ThIrBi (space group F-43m), (110) surface, 9.6 Å film | HISS | EA 3.26 eV
In4Ga2Te3Se3 (space group Cm), 2D sheet, 2 layers | r2SCAN+rVV10 (remark: doubtful) | EA 4.07 eV
ZrOTe (space group P4/nmm), sheet, 2 layers | mTASK | EA 3.88 eV
gallium monochloride (space group C2/m), 2D sheet, 3 layers | MS0 | EA 3.83 eV
HfSnPtS6 (space group P312), 2D sheet, 2 layers | HISS | EA 4.75 eV
double perovskite La2MnNiO6(010) slab (space group P2_1/c), 8.1 Å film | DFT-HSE06 | EA 4.16 eV
BaGaAl(100) slab (space group P4/nmm), 4.4 Å film | SCAN+rVV10 | EA 2.58 eV
Na2HgF4(001) slab (space group C2/m), 5.1 Å film | DFT-r2SCAN | EA 3.71 eV
lead dioxide, film, in (110) orientation,, about 9 Å thick, with Se for the outermost O | vdW-DF2 | EA 6.13 eV
RhTeBr (space group P2_1/m), 2D sheet, 2 layers | HSE12s | EA 5.31 eV
HgZn2Te3(100) slab (space group I-4m2), 8.8 Å film | DFT (LDA) | EA 4.17 eV
Co2TeO3Cl2 (space group P21/m), sheet, 1 layer | DFT-r2SCAN | EA 5.85 eV
bismuth tantalate(010) slab (space group Cm), 5.9 Å film | DFT-HSE06 | EA 2.03 eV
cadmium stannate(010) slab (space group C2/m), 8.2 Å film | DFT-r2SCAN | EA 4.76 eV
Fr2HgF2Cl2(001) slab (space group I4/mmm), 8.0 Å film | DFT-r2SCAN | EA 2.80 eV
α-CuAlBr4 (space group P-42c), (101) surface, 5.0 Å film | DFT-PBEsol | EA 3.12 eV